r2SCAN+rVV10//rev-vdW-DF2 predicts that adsorbed CH2OH on Ru(0001) (cyclopentadienyl precoverage 1.3 nm⁻²) (1.59 nm² cell) (remark: the same calculation in rev-vdW-DF2 missed its lab check on clean surfaces) has a formation energy E_f with respect to gaseous CH4, H2O and H2 of 0.81 eV.
rev-vdW-DF2 gives CH3CH2CH2CH/Rh(100) (remark: this method missed its lab check) a formation energy referenced to gas-phase CH4 and H2 of 2.11 eV.
optB88-vdW//rev-vdW-DF2 predicts that CHOH on CO-precovered Mo(110) (10.7 CO/nm²) (1.12 nm² cell) (remark: the same calculation in rev-vdW-DF2 missed its lab check on clean surfaces) has a formation energy E_f with respect to gaseous CH4, H2O and H2 of 1.85 eV.
rev-vdW-DF2 gives atomic H on the (110) facet of RhAl terminated by both Al and Rh, precovered with 7.9 CH3 per square nanometre (1.01 nm² cell) (remark: this method missed its lab check on clean surfaces) a formation energy relative to H2(g) of -0.18 eV and a change in adsorption energy relative to the clean surface (positive = weaker binding) of 0.31 eV.
rev-vdW-DF2 gives CH3CH(CH3)NCHCNC(CH3)CH3 adsorbed on Co/Si-terminated CoSi2(110) (remark: this method missed its lab check) a formation energy E_f with respect to gaseous CH4, NH3 and H2 of 6.34 eV.
HSE06 hybrid DFT gives interstitial O near the interfaces of SiO2 on 4H-SiC(0001) and (000-1) (5.0 Å into the amorphous SiO2 from interface 2, the C face, (000-1), of 4H-SiC against SiO2, bonded to 2 Si at charge 0, bonded to 2 Si at charge -2, Fermi level at the VBM of 4H-SiC, against O2 molecules) (remark: one site in one model; includes a wider rearrangement of the stack; the defect moves or rebonds away from this site; not converged with the cell's size; its depth differs with its charge; not checked against measurements) a formation energy for a defect charge of -2 of 5.63 eV.
optB88-vdW//rev-vdW-DF2 predicts that COOH adsorbed on the Ir(211) surface with 1.6 preadsorbed EtCp ligands per nm² (1.82 nm² cell) (remark: the same calculation in rev-vdW-DF2 missed its lab check on clean surfaces) has a formation energy E_f with respect to gaseous H2O, CH4 and H2 of 0.54 eV.
HISS predicts that O interstitial adjacent to the As-terminated In0.5Ga0.5As(001)/Al2O3 interface (8.6 Å into the In0.5Ga0.5As from interface 1, the upper As-terminated (001) face of In0.5Ga0.5As against Al2O3, bonded to 1 As + 1 Ga at charge 0, bonded to 2 Ga + 2 In at charge -2, Fermi level at the VBM of In0.5Ga0.5As, against O2 molecules) (remark: one site in one model; not checked against measurements) has a formation energy for a defect charge of 0 of -1.22 eV.
r2SCAN+rVV10//rev-vdW-DF2 gives CH3CH2CH2/D0_23-ZrAl3(110) (Al-terminated) (remark: the same calculation in rev-vdW-DF2 missed its lab check) a formation energy referenced to gas-phase CH4 and H2 of 1.74 eV.
optB88-vdW//rev-vdW-DF2 gives hydrogen adatom on Si-terminated Mo3Si(110) bearing 14.8 preadsorbed hydrogen atoms per square nanometre (1.35 nm² cell) (remark: the same calculation in rev-vdW-DF2 missed its lab check on clean surfaces) a formation energy relative to H2(g) of -0.19 eV and a change in adsorption energy relative to the clean surface (positive = weaker binding) of -0.16 eV.
r2SCAN+rVV10//rev-vdW-DF2 predicts that SiH3SiH2 adsorbed on Ni/Si-terminated NiSi(111) precovered with 1.9 Me-amd per nm² (1.54 nm² cell, Me-amd: N,N'-dimethylacetamidinate) (remark: the same calculation in rev-vdW-DF2 missed its lab check on clean surfaces; the layer rearranges into a higher form than its reference, and a lower one may exist; the search may have missed a lower arrangement of the layer) has a formation energy referenced to gas-phase SiH4 and H2 of -0.86 eV.
r2SCAN meta-GGA gives Na_i near the SiO2/Si(001) interface in model 2 (0.3 Å into the amorphous SiO2 from interface 1, bonded to 5 O at charge +1, Fermi level at the VBM of Si, against bcc Na) (remark: one site in one model; not checked against measurements) a formation energy for a defect charge of +1 of -1.90 eV.
HISS predicts that gallium substituting for aluminum near the interface of amorphous Al2O3 on amorphous In3GaZn2O8 (5.1 Å into the amorphous Al2O3 from interface 1, at a site bonded to 5 O, Fermi level at the VBM of amorphous In3GaZn2O8, against α-Ga and fcc Al) (remark: one site in one model; a hybrid's energy for a metal is a doubtful reference; not checked against measurements) has a formation energy for a defect charge of 0 of 3.18 eV.
r2SCAN+rVV10//rev-vdW-DF2 predicts that Al(acac)Cl adsorbed on Al/Cu-terminated η2-CuAl(001) (axes b < c < a) (acac: acetylacetonate) (remark: the same calculation in rev-vdW-DF2 missed its lab check) has a reaction energy of formation from solid aluminum and the gases CH4, H2O, HCl and H2 of 0.68 eV.
rev-vdW-DF2 predicts that atomic H adsorbed on Si-terminated NbSi2(10-12) precovered with 9.8 H per nm² (1.53 nm² cell) (remark: this method missed its lab check on clean surfaces) has a formation energy relative to H2(g) of -0.23 eV and a change in adsorption energy relative to the clean surface (positive = weaker binding) of 0.22 eV.
optB88-vdW//rev-vdW-DF2 gives Ru(cyclo[CH2CHCHCHCHCH]) adsorbed on Ru/Si-terminated CsCl-type RuSi(110) precovered with 14.4 Si per nm² (0.97 nm² cell) (remark: the same calculation in rev-vdW-DF2 missed its lab check on clean surfaces) an E_f [reference phases: Ru(s), CH4(g), H2(g)] of 5.10 eV and a change in adsorption energy relative to the clean surface (positive = weaker binding) of -1.02 eV.
HISS gives a Ga vacancy near the interface between SiO2 and GaN(1-100) (0.6 Å into the GaN from interface 2, at a site bonded to 3 N + 1 O, Fermi level at the VBM of GaN, against α-Ga) (remark: one site in one model; a nearby site is lower; a lower state of another sort isn't counted; not converged with the cell's size; a hybrid's energy for a metal is a doubtful reference; not checked against measurements) a formation energy for a defect charge of -2 of 12.94 eV.
HISS predicts that an O vacancy near the interface of amorphous SiO2 on one-layer MoS2 (7.5 Å into the amorphous SiO2 from interface 1, at a site bonded to 2 Si, Fermi level at the VBM of monolayer MoS2, against O2 molecules) (remark: one site in one model; includes a wider rearrangement of the stack; not converged with the cell's size; not checked against measurements) has a formation energy for a defect charge of +2 of 5.98 eV.
DD-PBE0 predicts that F on O's site in amorphous In-Ga-Zn oxide (In:Ga:Zn = 3:2:1) (at an O site originally bonded to Ga at 1.87 Å, Zn at 2.04 Å, Zn at 2.09 Å, In at 2.10 Å, Fermi level at the conduction band minimum, against ½F2 and ½O2) (remark: a learned potential made the glass; not checked against measurements; one site in one model; includes a lasting rearrangement of the glass) has an energy of formation for charge state +1 of -0.44 eV.
HISS gives interstitial O near the interface of HfO2/SiO2 on Si(001) (2.0 Å into the amorphous SiO2 from interface 2, the first interface of SiO2 with HfO2, bonded to 2 Hf + 1 Si at charge -2, Fermi level at the VBM of Si, against O2 molecules) (remark: one site in one model; the defect moves or rebonds away from this site; not checked against measurements) a formation energy for a defect charge of -2 of -1.60 eV.
HISS predicts that interstitial O near the interface of amorphous Al2O3 on amorphous SiO2 (0.7 Å into the amorphous SiO2 from interface 2, bonded to 1 Al + 1 Si at charge +1, bonded to 1 Al + 1 Si at charge -2, Fermi level at the VBM of amorphous Al2O3, against O2 molecules) (remark: one site in one model; the defect moves or rebonds away from this site; not checked against measurements) has a formation energy for a defect charge of +1 of 0.32 eV.
r2SCAN+rVV10//rev-vdW-DF2 gives SiH3SiHSiH3 adsorbed on Si-terminated IrSi(011) (axes b < a < c) carrying 8.9 preadsorbed Cl per nm² (1.57 nm² cell) (remark: the same calculation in rev-vdW-DF2 missed its lab check on clean surfaces; the layer rearranges into a higher form than its reference, and a lower one may exist) a formation energy referenced to gas-phase SiH4 and H2 of -0.61 eV.
rev-vdW-DF2 gives SiClCH3 on the Si/Ti-terminated C54 TiSi2(131) surface (a < b < c setting) (remark: this method missed its lab check) a ΔE_form (ref. CH4(g), SiH4(g), HCl(g), H2(g)) of -1.83 eV.
optB88-vdW//rev-vdW-DF2 predicts that TaCp(CO)3 adsorbed on N-terminated ε-TaN(10-11) (remark: the same calculation in rev-vdW-DF2 missed its lab check; some starts fell apart, so it may be short-lived) has a formation energy (reference phases: Ta(s), CH4(g), H2O(g), H2(g)) of 5.72 eV.
RPBE//rev-vdW-DF2 predicts that CHCN adsorbed on Al/Ru-terminated RuAl(110) (remark: the same calculation in rev-vdW-DF2 missed its lab check) has a formation energy E_f with respect to gaseous CH4, NH3 and H2 of 4.20 eV.
HSE06 hybrid DFT gives In in place of Al close to the boundary between an amorphous Al2O3 film and the underlying bixbyite-structure In2O3(001) (0.9 Å into the amorphous Al2O3 from interface 1, at a site bonded to 4 O, Fermi level at the VBM of bixbyite In2O3, against tetragonal In and fcc Al) (remark: one site in one model; a hybrid's energy for a metal is a doubtful reference; not checked against measurements) a formation energy for a defect charge of 0 of 4.61 eV.
HSE06 hybrid DFT gives chlorine incorporated in place of oxygen in an amorphous Ga-Zn-O network (Ga-to-Zn ratio of 5 to 1) (at an O site originally bonded to Ga at 1.86 Å, Ga at 1.86 Å, Ga at 1.95 Å, Fermi level at the conduction band minimum, against ½Cl2 and ½O2) (remark: a learned potential made the glass; not checked against measurements; one site in one model; includes a lasting rearrangement of the glass) an energy of formation for charge state +1 of 2.14 eV.
r2SCAN meta-GGA gives Au on Si's site near the interface of pseudomorphic Si0.75Ge0.25 on Si(001) (2.1 Å into the Si0.75Ge0.25 from interface 1, at a site bonded to 4 Si, Fermi level at the VBM of Si0.75Ge0.25, against fcc Au and Si) (remark: one site in one model; not checked against measurements) a formation energy for a defect charge of +1 of 1.61 eV, a formation energy for a defect charge of 0 of 1.57 eV, a formation energy for a defect charge of -1 of 1.79 eV and a formation energy for a defect charge of -2 of 2.48 eV.
HSE06 hybrid DFT predicts that O vacancy in amorphous Sn–Zn–O with a cation ratio Sn:Zn of 1:2 (mean over 7 sites with 1 Sn + 3 Zn around the O site, Fermi level at the conduction band minimum, against ½O2) (remark: a learned potential made the glass; not checked against measurements; some of its traps are shallow in r2SCAN, and may ionise in a larger cell) has an energy of formation for charge state 0 of 3.25 eV.
RPBE//rev-vdW-DF2 predicts that CCHCHCHCC/Pt(111) (remark: the same calculation in rev-vdW-DF2 missed its lab check) has a formation energy referenced to gas-phase CH4 and H2 of 8.70 eV.
HISS gives nitrogen substituting for oxygen near the interface of amorphous HfO2 on amorphous InGaZn4O7 (2.9 Å into the amorphous InGaZn4O7 from interface 2, at a site bonded to 1 Ga + 3 Zn, Fermi level at the VBM of amorphous InGaZn4O7, against N2 molecules and O2 molecules) (remark: one site in one model; not checked against measurements) a formation energy for a defect charge of 0 of 4.96 eV and a formation energy for a defect charge of -1 of 7.25 eV.
RPBE//rev-vdW-DF2 gives Hf(cyclo[CCHCHCHCH])Cl adsorbed on Hf/N-terminated HfN(100) (remark: the same calculation in rev-vdW-DF2 missed its lab check) a formation energy (reference phases: Hf(s), CH4(g), HCl(g), H2(g)) of 3.86 eV.